With TASK, we obtain for interstitially incorporated O close to where an amorphous HfO2 film meets a single layer of MoS2 (5.5 Å into the amorphous HfO2 from interface 1, bonded to 1 Hf + 1 O at charge +1, bonded to 3 Hf at charge -2) (remark: one site in one model; a metastable level in HSE06; the glass itself may hold the carrier; includes a wider rearrangement of the stack; the defect moves or rebonds away from this site; its depth differs with its charge; the same calculation in HSE06 missed its lab check) a (-1/-2) charge transition level above the VBM of monolayer MoS2 of 0.54 eV.